Calculated properties

RhPt3 (#139) by DFT-LDA -> density of states within about 0.2 eV of the Fermi level 1.871 states/eV per atom, mean Fermi velocity 3.543 10⁵ m/s
Cr3Rh7 (#12) by DFT (PBEsol) (remark: not the ground state) -> longitudinal speed of sound in a polycrystal 6.507 km/s, transverse speed of sound in a polycrystal 3.811 km/s, elastic Debye temperature 535.1 K
In2TeSe (P-3m1), sheet, 1 layer by TASK -> mean electron mass 0.23 m_e
rutile GeO2 (P42/mnm) by r²SCAN+rVV10 -> calculated widest gap near the Fermi level 2.575 eV, calculated gap between filled and empty levels 2.575 eV; vs observed: band gap = 4.68 eV (rutile)